RPBE gives diffusion of the pair of substitutional Cl and a vacancy on Ti sites along the (131) twin boundary in C54 TiSi2 (with a the shortest axis and c the longest) (remark: not checked against measurements; may depend on the cell's width; the defect's lowest form includes an antisite, and might come apart) a point-defect segregation energy from bulk TiSi2 (negative if exothermic) of -1.87 eV.